Al₈Cu₃Rh (space group C2, monoclinic), -1.2% (001) biaxial strain | DFT (LDA) | longest distance from Al to its first shell of neighbours: 3.285 Å | strain normal to the (001) plane: 1.750 %
AlB₃N₄ (space group P6̄m2, hexagonal), at a pressure of 4 GPa | PBE0 | calculated band gap: 5.57 eV